Calculations on monoclinic PdAg2Br8 in C2/m, no. 12 with r²SCAN+rVV10 yield an average QTAIM charge of Ag of 0.54 e, an average QTAIM charge of Pd of 0.71 e and an average QTAIM charge of Br of -0.22 e. Calculations on tetragonal In2AgPSe2 in I-4m2, no. 119 with r²SCAN+rVV10 yield an electron band mass of 0.07 m_e.